Computed values

Task: estimate the DFT-PBEsol result for Sc3WO in Pm-3m, #221.
Answer: K_0 134 GPa